crystal; space group; method; theoretical bandgap energy [eV]
Cu8In7AlSe8S8; C2; r2SCANh; 1.08